[r²SCAN+rVV10] spinel ZnCo2S4: bulk modulus B0 = 121 GPa
[r²SCAN+rVV10] rhombohedral Mg2ScCr3S8 (space group R-3m, rhombohedral): Λ50 at 300 K (phonon BTE, r2SCAN) = 149.3 nm, r2SCAN BTE 4ph share of heat-carrying phonon scattering at T = 300 K = 5.0 %
[r²SCAN] tetragonal AgCu2PS4 (space group I-4, tetragonal): mean atomic volume = 18.6 Å³/atom
[r²SCAN, quasi-harmonic to first order] MgCoNi (space group Amm2): αV/3 at 300 K (r2SCAN) = 12.7 ppm/°C, mean linear CTE (300–1000 K, r2SCAN) = 13.7 ppm/°C, average Grüneisen parameter at 300 K (r2SCAN) = 1.59, isochoric temperature derivative of pressure at 300 K from r2SCAN = 4.70 MPa/K
[r²SCAN] monoclinic SrRh3As2 (space group C2/m, monoclinic): net transport spin polarization along the majority-spin direction = 0.00 %, lowest Drude plasma frequency in any crystal direction = 1.38 eV, maximum directional plasma frequency ωp,max = 3.06 eV, ρ × λ = 28.4 10⁻¹⁶ Ω m², resistivity × electron MFP, best axis = 16.3 10⁻¹⁶ Ω m², highest ρλ among the transport axes = 71.3 10⁻¹⁶ Ω m²
[r²SCAN] tetragonal Ta4MoC4 (space group I4/m, tetragonal): imaginary part of the interband dielectric function averaged over 800–2500 nm = 39.8, ⟨σ_abs⟩/V over the 700–1350 nm band for a small sphere in H₂O = 4.3 μm² per μm³, ⟨σ_abs⟩/V over the 400–700 nm band for a small sphere in H₂O = 12.9 μm² per μm³
[r²SCAN+rVV10] MgCd3Se4 (space group I-42m), (001) surface: surface formation energy = 0.60 J m⁻²
[Boltzmann equation in r²SCAN] monoclinic copper germanium sulphide (space group Cc, monoclinic): r2SCAN Boltzmann-transport lattice thermal conductivity anisotropy (highest/lowest direction) at 300 K = 1.12, lattice contribution to the thermal conductivity along the least conducting axis at 300 K, calculated by solving the BTE with the r²SCAN functional = 5.69 W m-1 K-1, r2SCAN Boltzmann-equation mean phonon linewidth relative to frequency at 300 K = 3.46 %, orientation-averaged phonon thermal conductivity at 300 K from r²SCAN Boltzmann transport calculations = 6.01 W m-1 K-1 [experiment: thermal conductivity 1.2 W/(m K) (polycrystal, 298 K)]
[r²SCAN] orthorhombic CdBi2 (space group Pnnm, orthorhombic): formation energy per atom = 0.08 eV/atom
[r²SCAN] orthorhombic La2Al3Sn (space group Pmm2, orthorhombic): shear elastic modulus = 49 GPa, elastic modulus (E) = 118 GPa
[HSE06] γ-lithium metaborate: 300 K lattice thermal conductivity (LTC) along a from the Peierls–Boltzmann equation using HSE06 = 35.88 W m-1 K-1, κ_lat along the b axis at 300 K from the phonon Boltzmann equation in HSE06 = 35.88 W m-1 K-1, κL along c at 300 K (HSE06, phonon BTE) = 38.23 W m-1 K-1, MFP below which phonons contribute 50% of κ_lat at 300 K (HSE06, BTE) = 73.1 nm, isotopically pure mean κL at 300 K (HSE06, BTE) = 37.97 W m-1 K-1, 4-phonon scattering normalised by total scattering for heat-transporting modes at 300 K (phonon Boltzmann equation, HSE06 hybrid DFT) = 4.1 %
[r²SCAN] orthorhombic La2Cu2O5 (space group Pbam, orthorhombic): first peak position above the first inflection point = 0.6 eV